DFT results

We ran r2SCAN on r2SCAN+rVV10 geometries on reacted COS (turned into CHO2S (with OH from the slab, on Hf)) on hydroxylated monoclinic HfO2(-111) surface (2.3 terminal OH/nm², 2.3 bridging OH/nm²) (0.76 nm⁻² coverage) (remark: other products may be lower) and found that its change in vacuum level on adsorption (after minus before) is -0.22 eV.
When the adsorbed product of the step O-H* + Sb(OEt)3 → O-Sb(OEt)2* + EtOH on α-cristobalite SiO2 (101) with silanol number αOH = 4.9 nm⁻² (single silanols) (0.61 nm⁻² coverage) is calculated with r2SCAN on r2SCAN+rVV10 geometries (remark: the product may have lower forms), the change in vacuum level on adsorption (after minus before) is -0.31 eV.
We ran r2SCAN on r2SCAN+rVV10 geometries on intact adsorbed Cl2 on amorphous Al2O3 bearing 7.2 fluorine atoms per square nanometer (0.90 nm⁻² coverage) (remark: one small patch, and a learned potential made the glass; the surface is metastable, as it has a lower form) and found that its change in vacuum level on adsorption (after minus before) is -0.28 eV.
We ran r2SCAN on r2SCAN+rVV10 geometries on intact adsorbed InMe3 on bare (-111) surface of monoclinic ZrO2 (0.75 nm⁻² coverage) and found that its change in vacuum level on adsorption (after minus before) is 0.03 eV.
When intact adsorbed BuNH2 on hydroxylated anatase TiO2(001) slab with 4.7 terminally bound OH per nm² of surface (0.78 nm⁻² coverage) is calculated with r2SCAN on r2SCAN+rVV10 geometries (remark: the real surface's full reconstruction is left out; at best metastable, as a reacted form is lower), the change in vacuum level on adsorption (after minus before) is -0.64 eV.
When reacted GaEt3 (split into C4H10Ga (on Ge) and C2H5 (on Si)) on adsorbate-free (100) surface of Si0.5Ge0.5 with p(2×2)-ordered tilted dimers (0.82 nm⁻² coverage) is calculated with r2SCAN on r2SCAN+rVV10 geometries (remark: one random arrangement of the alloy; other products may be lower), the change in vacuum level on adsorption (after minus before) is -0.65 eV.